{"formula": "SbI2", "case": "sheet", "xc": "DFT (LDA)", "heat of formation [eV atom⁻¹]": -0.24}
{"formula": "ZrPbO3", "sg": "No. 38", "xc": "DFT-PBEsol", "lowest q = 0 optical phonon frequency ν_opt (minus sign if imaginary) [cm^-1]": -72.07}